## C10H16BrCuN4S2 in C2/c
r2SCAN+rVV10 results
n(N 2p) per atom summed over filled states: 3.0
VBM-referenced center of mass of the occupied N 2p partial DOS: -6.87 eV
n(H 1s) per atom summed over filled states: 0.6
VBM-referenced center of mass of the occupied H 1s partial DOS: -6.72 eV
n(Cu 3d) per atom summed over filled states: 9.8
VBM-referenced center of mass of the occupied Cu 3d partial DOS: -0.90 eV